Calculated properties

When the gas-phase dissociative electron attachment e⁻ + 4-CF3C6H4NH2 → C7H5F3N (SMILES [NH]c1ccc(C(F)(F)F)cc1) + H⁻ (parent molecule: 4-(trifluoromethyl)aniline) is calculated with r2SCAN-D4//ωB97X-D3(BJ) (remark: not checked against measurements), the thermochemical threshold E$_{th}$(0 K) is 3.13 eV.
When the gas-phase EI fragmentation pathway InF(OH) + e⁻ → In(OH) + F⁺ + 2e⁻ is calculated with PBE0-D3(BJ)//ωB97X-D3(BJ) (remark: not checked against measurements), the thermochemical threshold E$_{th}$(0 K) is 20.26 eV.
When the gas-phase dissociative electron attachment e⁻ + SiF2(NEt2) → SiF2⁻ + NEt2 is calculated with PBE0-D3(BJ)//ωB97X-D3(BJ) (remark: not checked against measurements), the thermochemical threshold E$_{th}$(0 K) is 1.63 eV.
When the gas-phase ion-pair formation e⁻ + Al(OEt) → Al⁺ + OEt⁻ + e⁻ is calculated with CCSD(T)//ωB97X-D3(BJ) (remark: not checked against measurements), the thermochemical threshold E$_{th}$(0 K) is 9.38 eV.
When the gas-phase ion-pair formation e⁻ + MePO3H2 → CH3P(O)OH⁺ + OH⁻ + e⁻ (parent molecule: methylphosphonic acid) is calculated with ωB97M-V//ωB97X-D3(BJ) (remark: not checked against measurements), the thermochemical threshold E$_{th}$(0 K) is 10.88 eV.
When the gas-phase ion-pair formation e⁻ + styrene → Ph⁻ + C2H3⁺ + e⁻ is calculated with ωB97M-V//ωB97X-D3(BJ) (remark: not checked against measurements), the thermochemical threshold E$_{th}$(0 K) is 12.27 eV.
We ran ωB97M-V//ωB97X-D3(BJ) on the gas-phase EI fragmentation pathway SO$_{2}$(OH) + e⁻ → SO(OH) + O⁺ + 2e⁻ (remark: not checked against measurements) and found that its thermochemical threshold E$_{th}$(0 K) is 17.50 eV.
We ran CCSD(T)//ωB97X-D3(BJ) on electron-induced heterolytic cleavage of gas-phase SeH into the Se cation and the H anion (remark: not checked against measurements) and found that its thermochemical threshold E$_{th}$(0 K) is 12.03 eV.
When electron ionization of gaseous Mo(CO)5(OH2) with neutral loss of Mo(CO)4(OH2) to leave CO⁺ and 2 free electrons is calculated with PBE0-D3(BJ)//ωB97X-D3(BJ) (remark: not checked against measurements), the thermochemical threshold E$_{th}$(0 K) is 15.51 eV.
When the gas-phase ion-pair formation e⁻ + GaCl(NEt2) → GaCl⁻ + NEt2⁺ (rearranged) + e⁻ is calculated with PBE0-D3(BJ)//ωB97X-D3(BJ) (remark: not checked against measurements), the thermochemical threshold E$_{th}$(0 K) is 5.70 eV.
When the gas-phase dissociative ionization e⁻ + Ga(OH)2 → Ga(OH) + OH⁺ + 2 e⁻ is calculated with B2GP-PLYP-D3(BJ)//ωB97X-D3(BJ) (remark: not checked against measurements), the thermochemical threshold E$_{th}$(0 K) is 15.09 eV.
When dissociative electron ionisation of an isolated YOBr molecule into YBr⁺, atomic oxygen and 2 outgoing electrons is calculated with ωB97M-V//ωB97X-D3(BJ) (remark: not checked against measurements), the thermochemical threshold E$_{th}$(0 K) is 13.15 eV.